According to SevenNet-0 (machine-learned potential), Sr2InAuN2 (space group P4mm) has a mixing enthalpy with respect to P4/nmm SrInN and P4/nmm SrAuN of -92.89 meV/atom.